Q: What does DFT-r2SCAN give for V_O near the interface of an amorphous Al₂O₃ layer on bixbyite In₂O₃(001) (3.0 Å from interface 1 in a-Al₂O₃, coordinated by 3 Al) (remark: one site in one model; one charge is only metastable; the same calculation in HSE06 missed its lab check)?
A: The position of the +1/0 defect level above the bixbyite In₂O₃ valence band maximum is 2.13 eV.